DFT results

silicon (100) (clean p(2×2) buckled-dimer starting surface, added chlorine coverage 10.2 nm⁻²), one impact of a neutral 25 eV Xe atom, 0° incidence, line of flight 1.55 Å from Cl located 0.7 Å under the top and 1.81 Å from Cl located 1.9 Å under the top, surface temperature 0 K, at the frame of greatest force on the projectile | PBEsol on r2SCAN geometries (remark: not checked against measurements; one trajectory, not a mean) | PE vs. resting slab + distant projectile 3.94 eV
4H-carborundum, Si_C-H_i, hexagonal C site, spin moment 1 μB in charge state 0 and 0 μB in charge state -1, metastable in charge state -1 | DD-r2SCAN (remark: one charge is never the lowest (negative U); such barriers missed their lab check, and real ones can be far lower) | classical electron capture barrier at charge 0 from the configuration coordinate diagram 0.38 eV | electron capture barrier from Marcus theory (initial charge state 0) 0.15 eV | classical hole capture barrier at charge -1 from the configuration coordinate diagram 1.16 eV | Marcus hole-capture barrier, q = -1 0.34 eV
bare copper (111) substrate, band of the rock of CH3 bonded to N (the highest in wavenumber of 3 such; one mode per cell) at the reacting site after the step SiMe3(NMe2) → SiMe3* + NMe2*, A_cell = 0.9 nm² | r2SCAN+rVV10 (remark: not checked against measurements; the product may have lower forms) | surface-normal component of the infrared intensity per cell 1.7 km/mol
hexagonal gallium mononitride, Mn_Ga-Sn_Ga, lowest-energy configuration for each charge state | HSE06 (remark: not checked against measurements) | ΔE^f (q = 0, hydrostatic, ΔV/V_0 = -1.5%) 197 meV | ΔE^f (q = 0, hydrostatic, ΔV/V_0 = +1.5%) -192 meV | strain-induced shift in formation energy under -2% in-plane biaxial strain on (001), charge state q = 0 392 meV | strain-induced shift in formation energy under +2% in-plane biaxial strain on (001), charge state q = 0 -405 meV | ΔE_form (-1% strain, uniaxial stress ∥ [100], q = 0, most stable orientation) 60 meV | ΔE_form (+1% strain, uniaxial stress ∥ [100], q = 0, most stable orientation) -74 meV
bond-breaking step that turns adsorbed SiCl2OCH(CH3)2 into adsorbed SiClOCH(CH3)2 plus chlorine adatom on Si/Ti-terminated Ti5Si3(0001) | rev-vdW-DF2 (remark: this method missed its lab check; the program warned about an electronic state; further bonds break past the saddle) | forward activation barrier from the adsorbed reactant 0.82 eV
hexagonal lanthanum sesquioxide (space group No. 164), Zr_La-O_i, charge +2, spin 1/2, about C1 symmetry, nucleus: O with 1 O at 1.33 Å and 4 La at 2.60 to 2.82 Å, 1.33 Å from the atom with the most spin | PBEsol on HSE06 geometries | isotropic hyperfine parameter a for ¹⁷O -12.8 MHz | ¹⁷O dipolar hyperfine coupling T (A∥ = a_iso + 2T) -49.3 MHz | nuclear quadrupole coupling constant of ¹⁷O -14.8 MHz | site spin magnetisation (Voronoi-cell integration) 0.287 electrons
α-In2Se3-type In2S3 bilayer with AbBcA BaCcB stacking and the fourfold-coordinated cations of both layers away from the interface, out-of-plane pressure of 2 GPa, stacking labeled bottom to top, anions in uppercase | r2SCAN+rVV10 (remark: not checked against measurements; a layer's own planes slip at some shifts, so it may keep its form only by symmetry) | van der Waals gap (distance between facing atomic planes) 2.718 Å | ΔV (top vacuum − bottom vacuum) 2.0 mV | rigid-layer shear mode frequency 21.3 cm-1 | interlayer breathing mode of rigid layers 36.8 cm-1 | site-averaged interlayer electrostatic potential difference φ_upper − φ_lower 1.2 mV | Δn_e transferred from the lower to the upper layer -0.68 ×10¹² cm⁻²
bare NiSi(010), in the setting Pnma, whose b is the shortest axis, surface Ni atom (bonded to 6 Si, and to Ru of the adsorbate; 1.3 Å below the adsorbate-free surface's top heavy atom) beside intact adsorbed RuCp2, coverage 0.89 per nm² | r2SCAN ΔSCF on r2SCAN+rVV10 geometries (remark: its lab check passed, but had no case like this; the thin slab distorts; the surface is metastable, as it has a lower form; partly dissociated, with a bond stretched by over 18%; its calibration, in a metal, may not carry over) | Ni 2p3/2 core-level binding energy relative to E_F (calibrated against one experimental peak) 853.38 eV
oxygen vacancy in amorphous Sn–Zn–O (Sn:Zn = 1:1), avg. over sites | DD-PBE0 (remark: a learned potential made the glass; not checked against measurements; in r2SCAN it would probably ionise first at most sites; a larger cell would probably lower r2SCAN's barrier at most sites) | E_m,min for one vacancy hop, q = 0 1.63 eV
InAl3As4 (space group P-43m), interstitial Ru, an ordered alloy | r2SCAN with HSE06 band edges (remark: a lower state may be missing; such peaks were too low in GaN) | PL peak position for radiative electron capture by the +1 charge state 1.05 eV
N_O with added H near the a-Al2O3/a-InGaZn4O7 interface, 0.3 Å into the a-Al2O3 from interface 1 | TASK (remark: one site in one model; a metastable level in HSE06; the glass itself may hold the carrier; includes a wider rearrangement of the stack; the same calculation in HSE06 missed its lab check) | thermodynamic charge-state transition energy (+3/+2) measured from the valence band top of amorphous InGaZn4O7 0.08 eV
bare β-Ga2O3(010), surface O atom (bonded to H and 2 Ga; donating an H bond to Cl; 0.9 Å above the adsorbate-free surface's top heavy atom) beside reacted HCl (split into Cl (on Ga) and H (on O)), coverage 0.73 per nm² | HSE06 ΔSCF on r2SCAN+rVV10 geometries (remark: its lab check passed, but had no case like this; the surface is metastable, as it has a lower form; other products may be lower) | binding energy E_b of the oxygen 1s level with respect to the vacuum level of the surface without adsorbates (calibrated to one measured line) 538.05 eV | O 1s BE shift from the substrate signal 1.76 eV
the reaction Si3H8* + Cl* → SiH3SiH2SiH2* + HCl* on Si-terminated tetragonal MoSi2(112) precovered with 8.1 Cl per nm², 1.24 nm² cell | RPBE//rev-vdW-DF2 (remark: the layer has a lower arrangement that the search missed; the barrier may be too high, as the path starts above the reactants' lowest state; the surface itself rearranges; the layer rearranges into a higher form than its reference, and a lower one may exist; may include a further rebuilding of the surface) | transition-state energy relative to that on the clean surface, both referenced to the gas phase 2.89 eV
V_O defect in the interface region of a-La2O3 on a-HfO2, z = 2.3 Å into a-La2O3 (z = 0 at interface 1), bonding neighbors: 4 La | TASK (remark: one site in one model; shallow levels aren't counted; includes a wider rearrangement of the stack; a lower structure may be missing) | lowest-formation-energy charge state with the Fermi level at the valence band edge of amorphous La2O3 2 e | equilibrium defect charge in the n-type limit, E_F = E_C of amorphous La2O3 -2 e
cubic diamond (carbon), Al_C-N_C, charge state +1, total spin 1/2, point group approx. Cs | PBEsol on HSE06 geometries (remark: probably depends on the cell's size) | spin population summed over all Al atoms 0.04 electrons | spin population summed over all C atoms 0.95 electrons | spin population summed over all N atoms 0.00 electrons
monoclinic HfO2 (space group P21/c), Si on Hf's site next to W on Hf's site, charge -2, spin 1, about C1 symmetry, nucleus: W with 6 O at 2.02 to 2.24 Å, part of the defect and with the most spin | PBEsol on HSE06 geometries (remark: transition-metal guests' couplings missed their lab check; may be spin-contaminated; much of the isotropic part may be the PAW potential's error; the PAW potential made test molecules' isotropic parts too large; the orbital term is left out, and may be large; the isotropic part lacks core polarization) | A_iso(¹⁸³W) -139 MHz